gaseous ZnCl(OPh) (name: chloro(phenoxo)zinc) was studied in ωB97M-V//ωB97X-D3(BJ), where its contribution of carbon 2p atomic orbitals to the molecular orbital that loses an electron on vertical ionization equals 74 %, its contribution of oxygen 2p atomic orbitals to the molecular orbital that loses an electron on vertical ionization equals 22 % and its root-mean-square orbital radius r_rms of the electron removed by vertical ionization equals 2.0 angstrom.
gaseous IrCp(C2Me2)(CO) (name: (2-butyne)(carbonyl)(cyclopentadienyl)iridium) was studied in ωB97M-V//ωB97X-D3(BJ), where its contribution of carbon 2p atomic orbitals to the molecular orbital that loses an electron on vertical ionization equals 61 %, its contribution of iridium 5d atomic orbitals to the molecular orbital that loses an electron on vertical ionization equals 25 %, its contribution of oxygen 2p atomic orbitals to the molecular orbital that loses an electron on vertical ionization equals 8 % and its root-mean-square orbital radius r_rms of the electron removed by vertical ionization equals 2.2 angstrom.